Simulation summary

monoclinic barium indate (Ba₂In₂O₅) (C2/c, No. 15) by hybrid DFT (HSE06) -> electronic contribution to the dielectric constant 4.03, refractive index n 2.01, birefringence δ 0.075, reflectance in the transparent region below the gap 0.112, electronic polarisability 17.9 Å³ per formula unit